Simulation summary

Crystal	Symmetry	System	Method	Remark	Result
tetragonal Ba2ZrFeO6	I4/mmm	neutral V_O, supercell size: 30 atoms	r²SCAN	-	average outward movement of the atoms coordinating the defect site 0.132 Å; largest displacement magnitude among host-lattice atoms 0.292 Å
β-Al2TiO5	Cmcm	Sn substituting for Al, 1 in 12	r²SCAN	doubtful	total magnetic moment per cell 0.085 μ_B; maximum atom-resolved spin moment 0.254 μ_B